Simulation summary

Within DFT (r2SCAN), an O atom (bonded to 3 In and 1 Ga; 3.83 Å from the defect) at an O vacancy holding one H (charge -1; as H on metal; the missing O was bonded to 2 In and 1 Ga; nearest metals Ga at 1.8 Å, In at 2.0 Å, In at 2.4 Å, In at 3.4 Å and In at 3.5 Å) in indium gallium oxide (amorphous, 2 In per 1 Ga) (remark: not checked against measurements; a learned potential made the glass; it may ionize in a larger cell; metals trap two of the electrons, and in HSE06 such forms are almost never as stable as charge +1; includes a lasting rearrangement of the glass; without the cell's charged background, about 0.2 eV higher per unit of positive charge; with the core hole its sign may differ) is found to have a ΔE_B(O 1s, initial state) with respect to the pristine-film O average of 0.35 eV and an initial-state O 1s core-level binding energy shift relative to the same atom in the defect-free structure of -0.12 eV.
Within DFT (r2SCAN), an O atom (bonded to 2 In and 1 Ga; 3.32 Å from the defect) at an O vacancy (charge 0; the missing O was bonded to 1 In and 2 Zn; nearest metals Zn at 1.7 Å, Zn at 1.8 Å, In at 1.8 Å, In at 3.2 Å and Ga at 3.5 Å) in amorphous In-Ga-Zn oxide (In:Ga:Zn = 3:1:2) (remark: not checked against measurements; a learned potential made the glass; with the core hole its sign may differ) is found to have a ΔE_B(O 1s, initial state) with respect to the pristine-film O average of 0.09 eV and an initial-state O 1s core-level binding energy shift relative to the same atom in the defect-free structure of -0.02 eV.
Within DFT (r2SCAN), an O atom (bonded to 2 Ga and 1 Zn; 3.52 Å from the defect) at an O vacancy (charge +2; the missing O was bonded to 3 Ga; nearest metals Ga at 2.7 Å, Ga at 2.7 Å, Ga at 3.3 Å, Zn at 3.3 Å and Ga at 3.3 Å) in gallium zinc oxide (amorphous, 2 Ga per 1 Zn) (remark: not checked against measurements; a learned potential made the glass; without the cell's charged background, about 0.2 eV higher per unit of positive charge; with the core hole its sign may differ) is found to have a ΔE_B(O 1s, initial state) with respect to the pristine-film O average of -0.26 eV and an initial-state O 1s core-level binding energy shift relative to the same atom in the defect-free structure of -0.10 eV.
An O atom (bonded to 2 Ga and 1 Zn; 2.84 Å from the defect) at interstitial H (charge -1; as H on metal; nearest metals Zn at 1.7 Å, Ga at 1.7 Å, Zn at 2.8 Å, Ga at 3.1 Å and Ga at 3.1 Å) in gallium zinc oxide (amorphous, 5 Ga per 1 Zn) was studied in DFT (r2SCAN) (remark: not checked against measurements; a learned potential made the glass; usually not the lowest form at this charge; without the cell's charged background, about 0.2 eV higher per unit of positive charge; with the core hole its sign may differ), where its ΔE_B(O 1s, initial state) with respect to the pristine-film O average equals -0.29 eV and its initial-state O 1s core-level binding energy shift relative to the same atom in the defect-free structure equals -0.35 eV.
Within DFT (r2SCAN), an O atom (bonded to 1 In, 2 Ga and 1 Zn; 2.72 Å from the defect) at interstitial H (charge -1; as H on metal; nearest metals In at 1.9 Å, In at 2.0 Å, Ga at 3.0 Å, Ga at 3.2 Å and In at 3.4 Å) in amorphous In-Ga-Zn oxide (In:Ga:Zn = 2:3:1) (remark: not checked against measurements; a learned potential made the glass; the structure isn't a minimum in HSE06; usually not the lowest form at this charge; without the cell's charged background, about 0.2 eV higher per unit of positive charge; with the core hole its sign may differ) is found to have a ΔE_B(O 1s, initial state) with respect to the pristine-film O average of -0.21 eV and an initial-state O 1s core-level binding energy shift relative to the same atom in the defect-free structure of -0.55 eV.
Within DFT (r2SCAN), an O atom (bonded to 2 In and 2 Zn; 2.80 Å from the defect) at interstitial H (charge -1; as H on metal; nearest metals In at 1.9 Å, In at 2.0 Å, Zn at 2.5 Å, Zn at 2.8 Å and In at 3.0 Å) in indium zinc oxide (amorphous, 2 In per 1 Zn) (remark: not checked against measurements; a learned potential made the glass; usually not the lowest form at this charge; without the cell's charged background, about 0.2 eV higher per unit of positive charge; with the core hole its sign may differ) is found to have a ΔE_B(O 1s, initial state) with respect to the pristine-film O average of 0.01 eV and an initial-state O 1s core-level binding energy shift relative to the same atom in the defect-free structure of -0.21 eV.
An O atom (bonded to 2 In and 2 Zn; 2.71 Å from the defect) at an O vacancy holding one H (charge +1; as H on metal; the missing O was bonded to 1 In and 3 Zn; nearest metals In at 1.8 Å, Zn at 2.1 Å, Zn at 2.2 Å, Zn at 2.2 Å and In at 3.3 Å) in indium zinc oxide (amorphous, 1 In per 3 Zn) was studied in DFT (r2SCAN) (remark: not checked against measurements; a learned potential made the glass; without the cell's charged background, about 0.2 eV higher per unit of positive charge; with the core hole its sign may differ), where its ΔE_B(O 1s, initial state) with respect to the pristine-film O average equals 0.40 eV and its initial-state O 1s core-level binding energy shift relative to the same atom in the defect-free structure equals 0.24 eV.
An O atom (bonded to 2 In and 1 Ga; 2.87 Å from the defect) at interstitial H (charge +1; as a hydroxyl; nearest metals In at 2.5 Å, In at 2.5 Å, In at 2.8 Å, In at 3.0 Å and In at 3.3 Å) in amorphous oxide with a metal composition of In:Ga:Zn = 4:1:1 was studied in DFT (r2SCAN) (remark: not checked against measurements; a learned potential made the glass; without the cell's charged background, about 0.2 eV higher per unit of positive charge; with the core hole its sign may differ), where its ΔE_B(O 1s, initial state) with respect to the pristine-film O average equals 0.12 eV and its initial-state O 1s core-level binding energy shift relative to the same atom in the defect-free structure equals 0.03 eV.
Within DFT (r2SCAN), an O atom (bonded to 2 In and 1 Zn; 2.95 Å from the defect) at an O vacancy holding two H (charge +2; as one H on metal and a hydroxyl; the missing O was bonded to 2 In, 1 Ga and 1 Zn; nearest metals Zn at 2.0 Å, In at 2.2 Å, In at 2.3 Å, Ga at 2.5 Å and In at 3.4 Å) in amorphous oxide with a metal composition of In:Ga:Zn = 1:2:1 (remark: not checked against measurements; a learned potential made the glass; without the cell's charged background, about 0.2 eV higher per unit of positive charge; with the core hole its sign may differ) is found to have a ΔE_B(O 1s, initial state) with respect to the pristine-film O average of -0.25 eV and an initial-state O 1s core-level binding energy shift relative to the same atom in the defect-free structure of 0.39 eV.
An O atom (bonded to 3 In; to 4 In without the defect; 1.66 Å from the defect) at an O vacancy (charge +2; the missing O was bonded to 3 In; nearest metals In at 2.3 Å, In at 2.4 Å, In at 3.3 Å, In at 3.4 Å and In at 4.0 Å) in amorphous In2O3 was studied in DFT (r2SCAN) (remark: not checked against measurements; a learned potential made the glass; includes a lasting rearrangement of the glass; without the cell's charged background, about 0.2 eV higher per unit of positive charge; with the core hole its sign may differ), where its ΔE_B(O 1s, initial state) with respect to the pristine-film O average equals -0.06 eV and its initial-state O 1s core-level binding energy shift relative to the same atom in the defect-free structure equals 0.19 eV.
Within DFT (r2SCAN), an O atom (bonded to 1 In and 2 Ga; to 2 In and 1 Ga without the defect; 3.58 Å from the defect) at an O vacancy with one H 3.3 Å away (charge -1; as H on metal; the missing O was bonded to 1 In and 2 Ga; the metals nearest to the vacant site are In at 1.5 Å, Ga at 1.7 Å, Ga at 2.7 Å, Ga at 3.5 Å and In at 3.7 Å) in indium gallium oxide (amorphous, 1 In per 1 Ga) (remark: not checked against measurements; a learned potential made the glass; metals trap two of the electrons, and in HSE06 such forms are almost never as stable as charge +1; without the cell's charged background, about 0.2 eV higher per unit of positive charge; with the core hole its sign may differ) is found to have a ΔE_B(O 1s, initial state) with respect to the pristine-film O average of -0.12 eV and an initial-state O 1s core-level binding energy shift relative to the same atom in the defect-free structure of 0.44 eV.
An O atom (bonded to 1 Ga and 2 Zn; 3.12 Å from the defect) (the higher in shift of 2 such) at interstitial H (charge -1; as H on metal; nearest metals Zn at 1.7 Å, Zn at 1.7 Å, Zn at 3.1 Å, Zn at 3.1 Å and Zn at 3.3 Å) in amorphous oxide with a metal composition of In:Ga:Zn = 1:3:6 was studied in DFT (r2SCAN) (remark: not checked against measurements; a learned potential made the glass; usually not the lowest form at this charge; without the cell's charged background, about 0.2 eV higher per unit of positive charge; with the core hole its sign may differ), where its ΔE_B(O 1s, initial state) with respect to the pristine-film O average equals -0.01 eV and its initial-state O 1s core-level binding energy shift relative to the same atom in the defect-free structure equals -0.18 eV.
Within DFT (r2SCAN), an O atom (bonded to 4 In; 3.74 Å from the defect) at an O vacancy (charge 0; the missing O was bonded to 3 In; nearest metals In at 1.6 Å, In at 2.2 Å, In at 2.6 Å, In at 2.8 Å and Ga at 3.0 Å) in amorphous In-Ga oxide (In:Ga = 3:1) (remark: not checked against measurements; a learned potential made the glass; with the core hole its sign may differ) is found to have a ΔE_B(O 1s, initial state) with respect to the pristine-film O average of -0.58 eV and an initial-state O 1s core-level binding energy shift relative to the same atom in the defect-free structure of -0.04 eV.
Within DFT (r2SCAN), an O atom (bonded to 2 Ga and 1 Zn; 3.18 Å from the defect) at an O vacancy holding one H (charge +1; as H on metal; the missing O was bonded to 1 Ga and 3 Zn; nearest metals Zn at 1.7 Å, Zn at 2.0 Å, Ga at 2.1 Å, Zn at 2.9 Å and Ga at 3.4 Å) in gallium zinc oxide (amorphous, 1 Ga per 1 Zn) (remark: not checked against measurements; a learned potential made the glass; without the cell's charged background, about 0.2 eV higher per unit of positive charge; with the core hole its sign may differ) is found to have a ΔE_B(O 1s, initial state) with respect to the pristine-film O average of 0.13 eV and an initial-state O 1s core-level binding energy shift relative to the same atom in the defect-free structure of -0.04 eV.
An O atom (bonded to 2 Ga and 1 Zn; 2.88 Å from the defect) at an O vacancy holding one H (charge -1; as H on metal; the missing O was bonded to 2 In and 2 Zn; nearest metals Zn at 1.7 Å, Zn at 1.9 Å, In at 2.4 Å, Zn at 2.5 Å and Ga at 3.2 Å) in amorphous In-Ga-Zn oxide (In:Ga:Zn = 3:1:1) was studied in DFT (r2SCAN) (remark: not checked against measurements; a learned potential made the glass; it may ionize in a larger cell; metals trap two of the electrons, and in HSE06 such forms are almost never as stable as charge +1; includes a lasting rearrangement of the glass; without the cell's charged background, about 0.2 eV higher per unit of positive charge; with the core hole its sign may differ), where its ΔE_B(O 1s, initial state) with respect to the pristine-film O average equals 0.14 eV and its initial-state O 1s core-level binding energy shift relative to the same atom in the defect-free structure equals -0.02 eV.
Within DFT (r2SCAN), an O atom (bonded to 4 Zn; to 3 Zn without the defect; 3.35 Å from the defect) at an O vacancy holding one H (charge -1; as H on metal; the missing O was bonded to 1 In and 3 Zn; nearest metals Zn at 1.7 Å, Zn at 1.9 Å, In at 2.1 Å, Zn at 2.6 Å and Zn at 2.9 Å) in indium zinc oxide (amorphous, 1 In per 5 Zn) (remark: not checked against measurements; a learned potential made the glass; it may ionize in a larger cell; metals trap two of the electrons, and in HSE06 such forms are almost never as stable as charge +1; without the cell's charged background, about 0.2 eV higher per unit of positive charge; with the core hole its sign may differ) is found to have a ΔE_B(O 1s, initial state) with respect to the pristine-film O average of -0.18 eV and an initial-state O 1s core-level binding energy shift relative to the same atom in the defect-free structure of 0.50 eV.
Within DFT (r2SCAN), an O atom (bonded to 1 Ga and 2 Zn; 2.87 Å from the defect) at an O vacancy holding one H (charge -1; as H on metal; the missing O was bonded to 1 Ga and 2 Zn; nearest metals Zn at 1.6 Å, Ga at 1.7 Å, Zn at 2.1 Å, Zn at 3.2 Å and Ga at 3.3 Å) in amorphous In-Ga-Zn oxide (In:Ga:Zn = 1:1:2) (remark: not checked against measurements; a learned potential made the glass; it may ionize in a larger cell; metals trap two of the electrons, and in HSE06 such forms are almost never as stable as charge +1; without the cell's charged background, about 0.2 eV higher per unit of positive charge; with the core hole its sign may differ) is found to have a ΔE_B(O 1s, initial state) with respect to the pristine-film O average of -0.46 eV and an initial-state O 1s core-level binding energy shift relative to the same atom in the defect-free structure of -0.15 eV.
Within DFT (r2SCAN), an O atom (of a hydroxyl; neighbours Ga at 1.86 Å (which has 4 O), Ga at 1.95 Å (5 O); H at 1.009 Å; 1.01 Å from the defect) at an O vacancy holding two H (charge +2; as one H on metal and a hydroxyl; the missing O was bonded to 3 Ga; nearest metals Ga at 1.7 Å, Ga at 2.1 Å, Ga at 2.9 Å, Ga at 3.3 Å and Ga at 3.4 Å) in amorphous Ga2O3 (remark: not checked against measurements; a learned potential made the glass; without the cell's charged background, about 0.2 eV higher per unit of positive charge; with the core hole its sign may differ) is found to have a ΔE_B(O 1s, initial state) with respect to the pristine-film O average of 0.97 eV and an initial-state O 1s core-level binding energy shift relative to the same atom in the defect-free structure of 2.06 eV.
An O atom (bonded to 3 In and 1 Zn; 3.49 Å from the defect) at interstitial H (charge -1; as a hydroxyl; nearest metals Zn at 2.2 Å, Zn at 2.2 Å, Zn at 2.6 Å, In at 2.7 Å and In at 2.9 Å) in indium zinc oxide (amorphous, 1 In per 2 Zn) was studied in DFT (r2SCAN) (remark: not checked against measurements; a learned potential made the glass; it may ionize in a larger cell; metals trap two of the electrons, and in HSE06 such forms are almost never as stable as charge +1; without the cell's charged background, about 0.2 eV higher per unit of positive charge; with the core hole its sign may differ), where its ΔE_B(O 1s, initial state) with respect to the pristine-film O average equals -0.12 eV and its initial-state O 1s core-level binding energy shift relative to the same atom in the defect-free structure equals -0.11 eV.
Within DFT (r2SCAN), an O atom (bonded to 2 In and 1 Ga; 3.99 Å from the defect) at an O vacancy holding one H (charge -1; as H on metal; the missing O was bonded to 1 In, 1 Ga and 1 Zn; nearest metals Ga at 1.5 Å, In at 1.8 Å, Zn at 2.1 Å, In at 3.6 Å and In at 3.6 Å) in amorphous oxide with a metal composition of In:Ga:Zn = 2:1:1 (remark: not checked against measurements; a learned potential made the glass; it may ionize in a larger cell; metals trap two of the electrons, and in HSE06 such forms are almost never as stable as charge +1; without the cell's charged background, about 0.2 eV higher per unit of positive charge; with the core hole its sign may differ) is found to have a ΔE_B(O 1s, initial state) with respect to the pristine-film O average of -0.60 eV and an initial-state O 1s core-level binding energy shift relative to the same atom in the defect-free structure of -0.07 eV.
Within DFT (r2SCAN), an O atom (bonded to 2 In, 1 Ga and 1 Zn; 2.28 Å from the defect) at interstitial H (charge -1; as a hydroxyl; nearest metals Zn at 2.5 Å, Zn at 2.8 Å, In at 2.8 Å, In at 2.8 Å and Zn at 2.8 Å) in amorphous oxide with a metal composition of In:Ga:Zn = 5:1:3 (remark: not checked against measurements; a learned potential made the glass; it may ionize in a larger cell; metals trap two of the electrons, and in HSE06 such forms are almost never as stable as charge +1; includes a lasting rearrangement of the glass; without the cell's charged background, about 0.2 eV higher per unit of positive charge; with the core hole its sign may differ) is found to have a ΔE_B(O 1s, initial state) with respect to the pristine-film O average of -0.03 eV and an initial-state O 1s core-level binding energy shift relative to the same atom in the defect-free structure of -0.11 eV.
Within DFT (r2SCAN), an O atom (bonded to 1 In and 3 Ga; 3.22 Å from the defect) at interstitial H (charge -1; as H on metal; nearest metals Ga at 1.6 Å, Ga at 2.0 Å, Ga at 2.9 Å, Ga at 3.0 Å and In at 3.1 Å) in indium gallium oxide (amorphous, 1 In per 2 Ga) (remark: not checked against measurements; a learned potential made the glass; usually not the lowest form at this charge; without the cell's charged background, about 0.2 eV higher per unit of positive charge; with the core hole its sign may differ) is found to have a ΔE_B(O 1s, initial state) with respect to the pristine-film O average of -0.08 eV and an initial-state O 1s core-level binding energy shift relative to the same atom in the defect-free structure of -0.21 eV.
An O atom (bonded to 1 In and 2 Ga; 3.73 Å from the defect) at interstitial H (charge -1; as a hydroxyl; nearest metals Ga at 2.4 Å, Zn at 2.5 Å, Ga at 2.8 Å, In at 2.8 Å and Zn at 3.0 Å) in amorphous oxide with a metal composition of In:Ga:Zn = 1:4:1 was studied in DFT (r2SCAN) (remark: not checked against measurements; a learned potential made the glass; metals trap two of the electrons, and in HSE06 such forms are almost never as stable as charge +1; without the cell's charged background, about 0.2 eV higher per unit of positive charge; with the core hole its sign may differ), where its ΔE_B(O 1s, initial state) with respect to the pristine-film O average equals 0.16 eV and its initial-state O 1s core-level binding energy shift relative to the same atom in the defect-free structure equals -0.14 eV.
An O atom (bonded to 3 Ga; 2.66 Å from the defect) at an O vacancy holding one H (charge -1; as H on metal; the missing O was bonded to 1 In and 2 Ga; nearest metals Ga at 1.4 Å, Ga at 1.6 Å, In at 2.4 Å, Ga at 2.8 Å and Ga at 3.4 Å) in amorphous In-Ga oxide (In:Ga = 1:5) was studied in DFT (r2SCAN) (remark: not checked against measurements; a learned potential made the glass; metals trap two of the electrons, and in HSE06 such forms are almost never as stable as charge +1; without the cell's charged background, about 0.2 eV higher per unit of positive charge; with the core hole its sign may differ), where its ΔE_B(O 1s, initial state) with respect to the pristine-film O average equals -0.04 eV and its initial-state O 1s core-level binding energy shift relative to the same atom in the defect-free structure equals -0.08 eV.
An O atom (bonded to 3 Ga; 2.75 Å from the defect) at interstitial H (charge -1; as H on metal; nearest metals In at 1.9 Å, Ga at 1.9 Å, Zn at 2.0 Å, Ga at 3.1 Å and Ga at 3.3 Å) in amorphous oxide with a metal composition of In:Ga:Zn = 1:3:2 was studied in DFT (r2SCAN) (remark: not checked against measurements; a learned potential made the glass; usually not the lowest form at this charge; without the cell's charged background, about 0.2 eV higher per unit of positive charge; with the core hole its sign may differ), where its ΔE_B(O 1s, initial state) with respect to the pristine-film O average equals 0.26 eV and its initial-state O 1s core-level binding energy shift relative to the same atom in the defect-free structure equals -0.48 eV.
An O atom (bonded to 2 In and 2 Zn; 2.64 Å from the defect) at an O vacancy holding one H (charge +1; as H on metal; the missing O was bonded to 2 In and 2 Zn; nearest metals Zn at 1.9 Å, In at 2.0 Å, Zn at 2.3 Å, In at 2.4 Å and Ga at 3.4 Å) in amorphous InGaZnO4 cooled from the melt at 3 K/ps was studied in DFT (r2SCAN) (remark: not checked against measurements; a learned potential made the glass; without the cell's charged background, about 0.2 eV higher per unit of positive charge; with the core hole its sign may differ), where its ΔE_B(O 1s, initial state) with respect to the pristine-film O average equals 0.46 eV and its initial-state O 1s core-level binding energy shift relative to the same atom in the defect-free structure equals 0.38 eV.
An O atom (bonded to 4 In; 3.25 Å from the defect) at interstitial H (charge -1; as H on metal; nearest metals In at 1.7 Å, In at 1.8 Å, In at 2.7 Å, Zn at 3.4 Å and Zn at 3.6 Å) in amorphous In-Zn oxide (In:Zn = 5:1) was studied in DFT (r2SCAN) (remark: not checked against measurements; a learned potential made the glass; usually not the lowest form at this charge; without the cell's charged background, about 0.2 eV higher per unit of positive charge; with the core hole its sign may differ), where its ΔE_B(O 1s, initial state) with respect to the pristine-film O average equals 0.21 eV and its initial-state O 1s core-level binding energy shift relative to the same atom in the defect-free structure equals -0.08 eV.
An O atom (of a hydroxyl; neighbours Zn at 1.94 Å (which has 4 O), Zn at 2.01 Å (4 O), Zn at 2.10 Å (4 O); H at 0.994 Å; 0.99 Å from the defect) at interstitial H (charge +1; as a hydroxyl; nearest metals Zn at 2.5 Å, Ga at 2.5 Å, Zn at 2.5 Å, Zn at 2.6 Å and Zn at 2.7 Å) in gallium zinc oxide (amorphous, 1 Ga per 5 Zn) was studied in DFT (r2SCAN) (remark: not checked against measurements; a learned potential made the glass; without the cell's charged background, about 0.2 eV higher per unit of positive charge; with the core hole its sign may differ), where its ΔE_B(O 1s, initial state) with respect to the pristine-film O average equals 0.42 eV and its initial-state O 1s core-level binding energy shift relative to the same atom in the defect-free structure equals 0.67 eV.
Within DFT (r2SCAN), an O atom (bonded to 1 In, 1 Ga and 1 Zn; 3.03 Å from the defect) at interstitial H (charge +1; as a hydroxyl; nearest metals Ga at 2.4 Å, Zn at 2.4 Å, Ga at 2.9 Å, Zn at 3.0 Å and In at 3.3 Å) in amorphous oxide with a metal composition of In:Ga:Zn = 2:1:2 (remark: not checked against measurements; a learned potential made the glass; without the cell's charged background, about 0.2 eV higher per unit of positive charge; with the core hole its sign may differ) is found to have a ΔE_B(O 1s, initial state) with respect to the pristine-film O average of -0.45 eV and an initial-state O 1s core-level binding energy shift relative to the same atom in the defect-free structure of 0.07 eV.
Within DFT (r2SCAN), an O atom (bonded to 2 In and 2 Zn; 2.53 Å from the defect) at an O vacancy holding one H (charge -1; as H on metal; the missing O was bonded to 1 In, 1 Ga and 2 Zn; nearest metals Ga at 1.8 Å, Zn at 1.8 Å, In at 2.4 Å, Zn at 2.4 Å and Ga at 2.6 Å) in amorphous oxide with a metal composition of In:Ga:Zn = 3:2:1 (remark: not checked against measurements; a learned potential made the glass; it may ionize in a larger cell; metals trap two of the electrons, and in HSE06 such forms are almost never as stable as charge +1; without the cell's charged background, about 0.2 eV higher per unit of positive charge; with the core hole its sign may differ) is found to have a ΔE_B(O 1s, initial state) with respect to the pristine-film O average of 0.11 eV and an initial-state O 1s core-level binding energy shift relative to the same atom in the defect-free structure of 0.23 eV.